Simulation summary

Crystal  Case  Theory  Remark  Ir-O bond length in the transition state (breaking bond) [Å]  Modulus of the imaginary harmonic frequency of the transition structure on a rigid slab [cm^-1]  q_Bader(ads) at the TS [e]  ΔZPE‡ (forward) [eV]
reaction Ir(C2H4)2(acac)* → Ir(C2H4)2* + acac* on Ir(211) precovered with 6.6 CH3 per nm²  1.82 nm² cell, acac: acetylacetonate  rev-vdW-DF2  the barrier may be far too high, as the path may not begin at the reactant's lowest pose; DFT didn't follow the whole path  2.37  58  -0.12  -0.05